## intermetallic Sc4ZrZn (No. 123)
DFT (r2SCAN) results
reflectance (λ = 450 nm): 46 %
reflectance (λ = 550 nm): 47 %
reflectance (λ = 633 nm): 53 %
reflectance (λ = 650 nm): 54 %

## Sm2(CN2)3 (No. 12)
hybrid DFT (HSE06) results
remark: 4f levels left out
calculated lowest direct bandgap: 3.72 eV

## Y2GeSe (No. 166)
r²SCAN+rVV10 results
formation energy from the elements: -1.64 eV/atom

## tantalum nickel germanide (TaNiGe) (No. 62)
DFT (r2SCAN) results
bulk resistivity times mean free path along the axis where the product is largest: 24.1 ×10⁻¹⁶ Ω m²

## rubidium palladium selenide (Rb2PdSe16) (No. 117)
r²SCAN+rVV10 results
average Bader charge of Rb: 0.86 e
average Bader charge of Pd: 0.06 e
average Bader charge of Se: -0.11 e

## C8H34Co4N4O18P6 (P-1)
r²SCAN+rVV10 shifted to the HSE06 gap results
real part of the refractive index at 589 nm with the electric field 49° off the a axis: 1.55
RI at 589 nm (33° from the c axis): 1.55
index of refraction at 31° to the b-axis for a wavelength of 589 nm: 1.56

## Gd3SbO3 (No. 12)
DFT (r2SCAN) results
electron density-of-states effective mass: 3.4 m₀
N_C (300 K): 1.6e+20 cm⁻³
energy distance to the next-lowest conduction band with the same spin orientation: 0.03 eV
hole effective mass: 0.38 m₀
m*_DOS,h: 1.8 m₀
effective density of states in the valence band at room temperature: 5.9e+19 cm⁻³

## manganese iron fluoride (MnFeF5) (No. 15)
hybrid DFT (HSE06) results
calculated lowest direct bandgap: 2.73 eV

## nickel chromium tin oxide (Ni2CrSnO6) (No. 146)
r²SCAN+U results
15 component of the elastic stiffness tensor in Voigt notation: 0.6 GPa

## Mg2Ga6Al (Amm2)
DFT (r2SCAN) results
real part of the dielectric function at 633 nm: -51
imaginary permittivity ε″ at 633 nm: 26

## intermetallic Ni4Pt5 (No. 1)
DFT (r2SCAN) results
3d-projected local density of states at the Fermi level per eV per nickel atom: 0.78
5d-projected local density of states at the Fermi level per eV per platinum atom: 0.61

## intermetallic Y3MgCo (No. 2)
DFT (r2SCAN) results
bulk resistivity times mean free path along the axis where the product is largest: 46.5 ×10⁻¹⁶ Ω m²